Calculated properties

r²SCAN+rVV10 predicts that K2AuI (P21/m, No. 11) has a volumetric mass density of 4.58 g cm⁻³, a decomposition energy ΔEd (compound minus competing phases) of 40 meV/atom and a cohesive energy per atom of 2.72 eV per atom. r²SCAN+rVV10 predicts that Ca2SeS (P-4m2, No. 115) has a volumetric mass density of 2.43 g cm⁻³, a decomposition energy ΔEd (compound minus competing phases) of 356 meV/atom and a cohesive energy per atom of 4.61 eV per atom. r²SCAN+rVV10 gives Ir2VTe2 (Pnma, No. 62) a volumetric mass density of 11.19 g cm⁻³, a decomposition energy ΔEd (compound minus competing phases) of 193 meV/atom, a cohesive energy per atom of 5.32 eV per atom and a DOS at the Fermi level of 0.54 per eV per atom. As measured, Li2TiO3 (C2/c) has a density of 3.46 g/cm³. r²SCAN+rVV10 predicts that β-Li2TiO3 has a volumetric mass density of 3.49 g cm⁻³, a decomposition energy ΔEd (compound minus competing phases) of -64 meV/atom and a cohesive energy per atom of 5.69 eV per atom. Measurements on SiO2 (hexagonal) find a density of 2650 kg/m³, or 2.65 g/cm³ (298 K). Measurements on SiO2 (α-quartz, P3121) find a cohesive energy of 1857 kJ/mol (298 K, atomisation enthalpy at 25 °C). DFT (r2SCAN) gives SiO2 (C2/m) a volumetric mass density of 1.76 g cm⁻³, a decomposition energy ΔEd (compound minus competing phases) of 21 meV/atom and a cohesive energy per atom of 6.45 eV per atom. r²SCAN+rVV10 predicts that ZnBeTe2 (I-42d, No. 122) has a volumetric mass density of 5.43 g cm⁻³, a decomposition energy ΔEd (compound minus competing phases) of 5 meV/atom and a cohesive energy per atom of 3.12 eV per atom. DFT (r2SCAN) predicts that Hf3ZrN2 (P63/mmc, No. 194) has a volumetric mass density of 11.74 g cm⁻³, a decomposition energy ΔEd (compound minus competing phases) of 66 meV/atom, a cohesive energy per atom of 7.07 eV per atom and a DOS at the Fermi level of 0.28 per eV per atom. DFT (r2SCAN) gives WC-type RuB a volumetric mass density of 9.24 g cm⁻³, a decomposition energy ΔEd (compound minus competing phases) of -58 meV/atom, a cohesive energy per atom of 6.60 eV per atom and a DOS at the Fermi level of 0.25 per eV per atom. DFT (r2SCAN) predicts that Li2ZnSiS4 (Pna21, No. 33) has a volumetric mass density of 2.52 g cm⁻³, a decomposition energy ΔEd (compound minus competing phases) of -26 meV/atom and a cohesive energy per atom of 3.82 eV per atom. DFT (r2SCAN) predicts that Li6Cu7 (R-3m, No. 166) has a volumetric mass density of 4.54 g cm⁻³, a decomposition energy ΔEd (compound minus competing phases) of -5 meV/atom, a cohesive energy per atom of 2.86 eV per atom and a DOS at the Fermi level of 0.32 per eV per atom. PBE0 gives PbZr15O32 (P1, No. 1) a volumetric mass density of 6.12 g cm⁻³ and a decomposition energy ΔEd (compound minus competing phases) of 10 meV/atom. DFT (r2SCAN) predicts that LiHf4N5 (Immm, No. 71) has a volumetric mass density of 11.57 g cm⁻³, a cohesive energy per atom of 6.93 eV per atom and a DOS at the Fermi level of 0.163 per eV per atom.